DFT (r2SCAN) gives an S atom in an interstitial site of the asymmetric 70° (10 6̄ 4̄ 1)/(8 6̄ 2̄ 9̄) GB in hcp Ru (site ranked 1 of 76 from the most stable by a learned potential, 0.99 solute atoms per nm²) a shortest S-Ru distance of 2.14 Å, a Bader charge of the S solute of -0.58 e and a Voronoi volume of the S solute of 12.4 Å³.

DFT (r2SCAN) gives S on the Al site at the Σ3 (112)[11̄0] symmetric tilt grain boundary of CsCl-type RuAl (4.59 solute atoms per nm²) a shortest S-Ru distance of 2.30 Å, a shortest S-Al distance of 2.78 Å, a Bader charge of the S solute of -0.65 e and an expansion normal to the boundary, relative to the clean one of 0.00 Å.